First-principles data

Fe5Co4Pt in #123
functional: r2SCAN meta-GGA
magnetic moment per atom: 2.27 μB per atom